Computed values

MACE-MPA-0 (machine-learned potential) run on gahnite (ZnAl2O4) finished: heat of formation = -2.8 eV atom⁻¹ [experiment: formation enthalpy = -2071 kJ/mol (298 K)]
PBEsol run on trigonal LiNbO3 finished: heat of formation = -2.7 eV atom⁻¹ [experiment: formation enthalpy = -1365.2 kJ/mol (hexagonal, 298 K)]